Simulation summary

A surface Rh atom (bonded to 9 Rh, and to Br of the adsorbate; level with the adsorbate-free surface's top heavy atom; one of 8 alike) beside reacted SiBr4 (split into BrSi (on Rh) and 3 × Br (on Rh)) on clean Rh(111) (coverage 1.01 per nm²) was studied in RPBE ΔSCF on r²SCAN+rVV10 geometries (remark: its lab check passed, but had no case like this; other products may be lower), where its EB(Rh 3d5/2) (EF = 0, calibrated to one experimental line) equals 306.89 eV and its ΔEB(Rh 3d5/2) relative to the substrate line equals -0.33 eV.